Computed values

We ran RPBE on a single adatom of Mo on Cu(111) with one quarter of its top-layer sites taken by W (remark: not checked against measurements; a lower site may have been missed; the adatom is metastable, as it's lower once it enters or rearranges the surface; it may sink or react before it hops; functionals disagree on its spin; the added element's arrangement is assumed) and found that its barrier for replacement of a surface-layer atom by the adatom (exchange process) is 0.787 eV.

We ran RPBE on a single Nb adatom on Al(100) (remark: the same calculation in r2SCAN+rVV10 missed its lab check on barriers; the adatom is metastable, as it's lower once it enters or rearranges the surface; functionals disagree on its spin) and found that its barrier for replacement of a surface-layer atom by the adatom (exchange process) is 0.143 eV.